Within r²SCAN, Bi on Se's site in MgZn7Se8 (space group F-43m) (an ordered alloy, on the 16e site with 4 Zn neighbours at a mean 2.47 Å) (remark: this charge state isn't settled) is found to have a Q_Bader(Bi), q = +2 of 0.14 e.